## Zn at the Ga site near the cation-terminated In0.5Ga0.5As(001) interface with Al2O3 on top, 3.4 Å into the In0.5Ga0.5As from interface 1, the upper cation-terminated (001) face of In0.5Ga0.5As against Al2O3
HSE06 results
remark: one site in one model; shallow levels aren't counted
lowest-energy charge state over the entire In0.5Ga0.5As bandgap: -1 e